Calculated properties

HSE06 ΔSCF on r²SCAN geometries predicts that amorphous In-Ga-O with In:Ga = 1:1 (undefected host, quenched structure no. 7) (remark: such values missed their lab check; a learned potential made the glass) has a shift of the mean ΔBE (O 1s − In 3d) from its value in crystalline In2O3 of 0.10 eV and a shift in the mean binding-energy separation (O 1s minus Ga 2p) with respect to crystalline β-Ga2O3 of -0.33 eV.